PET-OMat-S (machine-learned potential) predicts that trigonal SrY2S3 in P-3m1 (P-3m1 starting geometry (form 2)) has an energy relative to the P-3m1 (form 1) structure of -4.980 meV/atom.